Simulation summary

the gas-phase reaction SnI4 + HF → SnFI3 + HI was studied in ωB97M(2)//PBE0-D3(BJ) (remark: not checked against measurements), where its reaction enthalpy ΔHr at T = 298 K equals 55.0 kJ mol⁻¹.
the gas-phase reaction SiCl3(OMe) → SiHCl3 + HCHO was studied in ωB97M-V//PBE0-D3(BJ) (remark: not checked against measurements), where its reaction enthalpy ΔHr at T = 298 K equals 199.6 kJ mol⁻¹, its ΔG_rxn at 298 K and 1 bar equals 155 kJ mol⁻¹, its ΔG_rxn at 500 K and 1 bar equals 124 kJ mol⁻¹ and its ΔG_rxn at 700 K and 1 bar equals 92 kJ mol⁻¹.